* SnPtS3Se in Pm, sheet, 2 layers: PBE+D3(BJ) average electron effective mass 0.72 mₑ
* anatase titanium dioxide in I41/amd, #141: PW91 average electron effective mass 0.58 mₑ [measured: electron mass 1 m_e (anatase, single crystal)]
* Al4As2PSb in Pm, #6: PBE (remark: doubtful) average electron effective mass 0.21 mₑ
* SnGeSSe in Pm, sheet, 1 layer: LDA (remark: doubtful) average electron effective mass 0.24 mₑ